Computed values

* (101)-oriented alpha-cristobalite SiO₂ with 4.9 surface NH₂ sites per nm², band of the torsion of CH3 bonded to N (mixed with the Hf-N stretch of N bonded to two C and Hf; one mode per cell) at the reacting site after the step N-H* + Hf(NEtMe)4 → N-Hf(NEtMe)3* + HNEtMe, cell area 1.6 nm²: PBEsol (remark: not checked against measurements; one of several forms of this termination; the product may have lower forms) IR intensity per cell with the field normal to the surface 0.0 km/mol